Calculated properties

Q: What does LDA give for cinnabar-type HgSe (P3221) (+3% biaxial strain in the (11-20) plane, other dimensions held)?
A: The lowest zone-centre optic mode frequency (negative when imaginary) is 20.76 cm⁻¹.

Task: estimate the PET-OMat-S (machine-learned potential) result for Ga3Al3P2Sb4 (P3m1) (+1.5% uniaxial deformation along [11-20], cell otherwise fixed).
Answer: lowest zone-centre optic mode frequency (negative when imaginary) 30.16 cm⁻¹

Task: estimate the PET-OMAD-S (machine-learned potential) result for CaAu2In (P4/mmm).
Answer: lowest zone-centre optic mode frequency (negative when imaginary) 31.92 cm⁻¹

Q: What does r2SCAN give for Ca3SnTe4 (I-42m)?
A: The lowest zone-centre optic mode frequency (negative when imaginary) is 32.09 cm⁻¹.